Calculated properties

PbSnSSe [R3m, rhombohedral] / PBEsol (remark: doubtful: the gap is so narrow that the bands may be crossed or inverted) / calculated min. direct gap: 0.109 eV
HfS [F-43m] / r2SCAN / atomic volume: 22.6 Å3/atom
PoCl [C2/m, monoclinic] / r2SCAN+rVV10 / E_f: -0.57 eV atom⁻¹
Ir2NiAu2 [R-3m, rhombohedral] / PBEsol+SOC / average DOS within approximately ±0.2 eV of the Fermi level: 1.065 states/eV per atom / largest on-site spin moment: 0.148 μB / largest magnitude of the atomic orbital moment μ_L: 0.023 μB